Ag₂CuSn (Pmn2₁), (100) slab, 9.2-Å-thick slab by optB88-vdW => density of states within about 0.2 eV of the Fermi level 0.245 states/eV per atom
TiIrSi2 (Pmc21), (010) surface, 14.0 Å film by GGA-PBE => density of states within about 0.2 eV of the Fermi level 0.641 states/eV per atom
MoFeAl₆ (C2/m) by GGA-PBEsol => density of states within about 0.2 eV of the Fermi level 0.551 states/eV per atom
ordered Hf₀.₅Zr₀.₅C (P4/mmm), (110) slab, 7.0-Å-thick slab by r²SCAN => density of states within about 0.2 eV of the Fermi level 0.159 states/eV per atom
CoNi₂Si₆ (P-3m1), (11-20) slab, 5.7-Å-thick slab by DFT-LDA (remark: doubtful) => density of states within about 0.2 eV of the Fermi level 0.501 states/eV per atom
B2 YIr (Pm-3m) by GGA-PBEsol (remark: doubtful) => density of states within about 0.2 eV of the Fermi level 0.247 states/eV per atom, mean Fermi velocity 2.349 10⁵ m/s
lautite (CuAsS) (Pnma), (010) slab, 7.5-Å-thick slab by WC => density of states within about 0.2 eV of the Fermi level 0.309 states/eV per atom
CoPtGeSi (P2₁), (001) slab, 11.0-Å-thick slab by GGA-PBEsol => density of states within about 0.2 eV of the Fermi level 0.432 states/eV per atom
ZrTiSi2 (Pmn21), (100) surface, 9.2 Å film by r2SCAN+SOC => density of states within about 0.2 eV of the Fermi level 0.470 states/eV per atom
HfZr₂CN₂ (Imm2), (010) slab, 4.6-Å-thick slab by GGA-PBE => density of states within about 0.2 eV of the Fermi level 0.468 states/eV per atom
AgRu (P-6m2), (11-20) slab, 5.4-Å-thick slab by RPBE => density of states within about 0.2 eV of the Fermi level 1.188 states/eV per atom
ordered Ta₀.₂₅Nb₀.₇₅S₂ (Cmmm), (100) slab, 4.2-Å-thick slab by r²SCAN (remark: doubtful) => density of states within about 0.2 eV of the Fermi level 0.757 states/eV per atom
β-WP₂, (010) slab, 5.6-Å-thick slab by DFT-LDA => density of states within about 0.2 eV of the Fermi level 0.830 states/eV per atom
MoAlSi (P3212), (0001) surface, 6.6 Å film by r²SCAN => density of states within about 0.2 eV of the Fermi level 0.735 states/eV per atom
SnO₂, (001) thin film, about 8 Å thick, with niobium in place of the outermost tin by GGA-PBEsol => density of states within about 0.2 eV of the Fermi level 0.276 states/eV per atom
TiTaCN (R3m) by GGA-PBEsol => density of states within about 0.2 eV of the Fermi level 0.326 states/eV per atom, mean Fermi velocity 6.861 10⁵ m/s